monoclinic Ag23RhSnSb7O32 (C2) / DFT (r2SCAN) / ΔE_f: -0.77 eV/atom
cubic Co4SnSb12 (Im-3) / DFT (r2SCAN) / ΔE_f: -0.05 eV/atom
hexagonal KMo2SbSe (P-6m2) / r2SCAN+rVV10 / ΔE_f: -0.46 eV/atom
hexagonal HfTa2C2 (P6_3mc), no spin / DFT (r2SCAN) / ΔE_f: -0.79 eV/atom
W3AlB3 (Cmcm) / DFT (r2SCAN) / ΔE_f: -0.34 eV/atom
monoclinic Bi3MoO6Cl3 (P2_1/m) / r2SCAN+D4 / ΔE_f: -1.63 eV/atom
monoclinic LaCeTiO5 (P2_1/m) / DFT (r2SCAN) / ΔE_f: -3.64 eV/atom
tetragonal AgBiI4 (P4_122) / r2SCAN+rVV10 / ΔE_f: -0.43 eV/atom
Nd3CuO6 (C2/m) / DFT (r2SCAN) / ΔE_f: -2.84 eV/atom
orthorhombic NaLi3TiTeSe3 (Pnma) / r2SCAN+rVV10 / ΔE_f: -1.27 eV/atom
monoclinic Sr2HfZrO6 (P2_1/c) / hybrid DFT (HSE06) / ΔE_f: -3.44 eV/atom
Sc2Nb5Ga3Al20 (Cmmm) / DFT (r2SCAN) / ΔE_f: -0.42 eV/atom